amorphous indium gallium zinc oxide with an atomic ratio of In:Ga:Zn = 4:1:1, O atom (bonded to 4 In; 3.46 Å from the defect) at interstitial H (charge +1; as a hydroxyl; nearest metals In at 2.7 Å, Zn at 2.7 Å, Zn at 2.8 Å, In at 2.8 Å and In at 2.9 Å) by HSE06 on r²SCAN geometries (remark: such values missed their lab check; a learned potential made the glass) => quadrupole coupling C_Q of ¹⁷O 1.75 MHz
surface-hydroxylated α-Al2O3(0001) with bridge-bonded OH at an areal density of 15.3 nm⁻², band of the bend of OH bonded to two Al (the 2nd highest in wavenumber of 4 such; 2 modes per cell) at the reacting site after the step O-H* + MoF6 → O-MoF5* + HF, 1.4 nm² per periodic cell by r²SCAN+rVV10 (remark: such values missed their lab check in r2SCAN+rVV10; the product may have lower forms) => harmonic wavenumber of the band's lowest mode 853 cm-1, harmonic wavenumber of the band's highest mode 867 cm-1